Computed values

reaction Ru(acac)2(CO)2* + H* → Ru(acac)(CO)2* + Hacac* on Ru(10-15) precovered with 8.9 H per nm², 1.69 nm² cell, Hacac: acetylacetone (enol), acac: acetylacetonate by rev-vdW-DF2 (remark: DFT didn't follow the whole path) → length of the breaking Ru-O bond in the transition state 2.12 Å, d(O–H) at the transition state for the incipient bond 2.35 Å, abs(ν_imag) at the TS, rigid slab 165 cm^-1, net adsorbate charge at the transition state from Bader analysis -1.22 e, ZPVE correction to the forward barrier height -0.11 eV